Relaxed structures from a DFT study of the gas-phase ligand exchange YCl3 + Zn(C2H5)2 → Y(C2H5)Cl2 + Zn(C2H5)Cl

They can include metastable forms and fragments. Learned potentials proposed many of the starting structures.

The reactants' complex (4 C, 3 Cl, 10 H, 1 Y and 1 Zn atoms, singlet), relaxed in ωB97X-D3(BJ):
19
pbc="F F F"
Y -0.363 0.352 2.34
Cl 0.47 2.114 0.802
Cl -0.062 0.068 4.771
Cl -2.459 -0.057 1.059
Zn -0.267 -0.193 -0.479
C -0.642 0.182 -2.361
H 0.312 0.33 -2.895
H -1.111 -0.706 -2.82
C -1.545 1.412 -2.536
H -1.753 1.627 -3.599
H -2.518 1.276 -2.035
H -1.087 2.316 -2.103
C 0.703 -1.356 0.989
H 0.908 -2.117 0.219
H 0.108 -1.95 1.724
C 2.046 -0.921 1.603
H 2.69 -0.468 0.837
H 2.584 -1.757 2.077
H 1.987 -0.152 2.407
